First-principles data

CoFe9Pt2 (P2/m) | PBEsol | density of electronic states g(E) within roughly 0.4 eV on either side of the Fermi level: 0.824 states/eV per atom | spin polarisation in the vicinity of the Fermi level: -39.34 % | maximum site-projected spin moment: 2.746 μB
La2AsF2Cl (P4mm) | PET-MAD-S 1.6 (machine-learned potential) | cell volume per atom: 20.4 A^3/atom